DFT results

At the DFT-HSE06 level, orthorhombic Ba$_{3}$NiRu$_{2}$Ir$_{3}$As$_{6}$ (F222) (-1.2% biaxial strain in the (100) plane) shows a computed energy gap of 0.0 eV.
At the MACE-MPA-0 (machine-learned potential) level, cubic Pd$_{3}$In$_{7}$ intermetallic (Im$\bar{3}$m) shows a volume per atom of 22 Å^3/atom.
At the SCAN level, trigonal Ba$_{2}$SrZr$_{2}$HfO$_{9}$ (P$\bar{3}$m1) shows a computed energy gap of 3.9 eV.
According to DFT-PBEsol, tetragonal lanthanum rhodium gallium silicide LaRhGa$_{4}$Si$_{2}$ (P4/mmm) has a second-order elastic constant C$_{33}$ of 152.0 GPa, a second-order elastic constant C$_{44}$ of 54.77 GPa, a VRH Poisson's ratio of 0.334, a v$_{L}$ (polycrystal) of 4.790 km/s, a polycrystalline transverse sound velocity of 2.391 km/s and a Debye temperature from elastic constants of 305.1 K.